Crystal & System & Method & Remark & ⁶⁷Zn isotropic hyperfine parameter A_iso [MHz] & Smallest-magnitude principal value of the ⁶⁷Zn hyperfine tensor [MHz] & Principal value of A(⁶⁷Zn) with the second-largest magnitude [MHz] & Largest-magnitude ⁶⁷Zn A-tensor principal component [MHz] \\
\hline
amorphous phase of InGaZnO4 (270 K/ps quench) & Zn atom (neighbours O at 1.88, 1.90 and 1.95 Å; nearest metal Zn at 3.07 Å; 2.02 Å from the defect) at an O vacancy (charge +1; the missing O was bonded to 1 Ga and 2 Zn; nearest metals Ga at 1.6 Å, Zn at 2.0 Å, Zn at 2.4 Å, Ga at 2.7 Å and Ga at 2.7 Å) & r2SCAN meta-GGA & not checked against measurements; a learned potential made the glass; the isotropic part lacks core polarization; this form is never the stable one in HSE06 & 8.0 & 3.3 & 5.1 & 15.5 \\
amorphous Ga-Zn oxide (Ga:Zn = 1:2) & Zn atom (neighbours O at 1.93, 1.95, 2.00 and 2.09 Å; nearest metal Zn at 2.91 Å; 2.7 Å from the defect) at interstitial H (charge 0; as H on metal; nearest metals Zn at 1.6 Å, Zn at 1.7 Å, Ga at 2.6 Å, Zn at 2.7 Å and Zn at 2.9 Å) & LAK on r2SCAN geometries & a learned potential made the glass; the structure isn't a minimum in HSE06; the isotropic part lacks core polarization; this form is never the stable one in HSE06 & -14.7 & -13.5 & -13.7 & -16.8 \\
amorphous Ga-Zn-O with Ga:Zn = 1:5 & Zn atom (neighbours O at 1.96, 1.99, 2.13 and 2.22 Å; H at 1.86 Å; nearest metal Zn at 2.77 Å; 1.86 Å from the defect) at an O vacancy holding one H (charge 0; as H on metal; the missing O was bonded to 4 Zn; nearest metals Zn at 1.9 Å, Zn at 1.9 Å, Zn at 1.9 Å, Zn at 2.7 Å and Zn at 2.9 Å) & LAK on r2SCAN geometries & not checked against measurements; a learned potential made the glass; it may ionize in a larger cell; the isotropic part lacks core polarization; this form is never the stable one in HSE06 & 32.1 & 29.9 & 30.7 & 35.7 \\
non-crystalline In–Ga–Zn oxide with [In]:[Ga]:[Zn] = 1:3:6 & Zn atom (neighbours O at 1.91, 2.04 and 2.08 Å; nearest metal Zn at 2.58 Å; 2.01 Å from the defect) with the most spin in its sphere at an O vacancy holding one H (charge 0; as H on metal; the missing O was bonded to 4 Zn; nearest metals Zn at 2.0 Å, Zn at 2.0 Å, Zn at 2.0 Å, Zn at 2.2 Å and Zn at 3.2 Å) & r2SCAN meta-GGA & not checked against measurements; a learned potential made the glass; it may ionize in a larger cell; the isotropic part lacks core polarization; this form is never the stable one in HSE06 & 418 & 406 & 408 & 440 \\